Computed values

Compound  Space group  System  Functional  Remark  Result
Al3 N4 Y1  Cm, #8  Ru atom occupying an Al lattice site (RuAl), alloy with ordered site occupancy, 2a crystallographic site with 4 adjacent nitrogen atoms, 1.95 Å away on average  r2SCAN  the spin is unsure  Ru site-projected magnetic moment inside the PAW augmentation sphere, defect charge +2 0.62 Bohr magnetons; Ru site-projected magnetic moment inside the PAW augmentation sphere, defect charge 0 0.71 Bohr magnetons; Ru site-projected magnetic moment inside the PAW augmentation sphere, defect charge -1 1.54 Bohr magnetons
zinc-blende CdS  F-43m  interstitial Ru  r2SCAN  the spin is unsure; a lower state may be missing  Ru site-projected magnetic moment inside the PAW augmentation sphere, defect charge +1 2.29 Bohr magnetons; Ru site-projected magnetic moment inside the PAW augmentation sphere, defect charge 0 1.69 Bohr magnetons
boron nitride  F4̄3m, #216  Ru atom occupying a B lattice site (RuB)  r2SCAN  the spin is unsure  Ru site-projected magnetic moment inside the PAW augmentation sphere, defect charge 0 0.60 Bohr magnetons; Ru site-projected magnetic moment inside the PAW augmentation sphere, defect charge -1 1.16 Bohr magnetons; Ru site-projected magnetic moment inside the PAW augmentation sphere, defect charge -2 1.67 Bohr magnetons
polar orthorhombic zirconium(IV) oxide  -  Ru atom occupying a Zr lattice site (RuZr)  r2SCAN  the spin is unsure  Ru site-projected magnetic moment inside the PAW augmentation sphere, defect charge -1 0.86 Bohr magnetons
B-Nb2O5  C2/c  interstitial Ru  r2SCAN  the spin is unsure; a lower state may be missing  Ru site-projected magnetic moment inside the PAW augmentation sphere, defect charge +6 1.36 Bohr magnetons; Ru site-projected magnetic moment inside the PAW augmentation sphere, defect charge +5 2.00 Bohr magnetons; Ru site-projected magnetic moment inside the PAW augmentation sphere, defect charge +4 1.48 Bohr magnetons; Ru site-projected magnetic moment inside the PAW augmentation sphere, defect charge +3 0.82 Bohr magnetons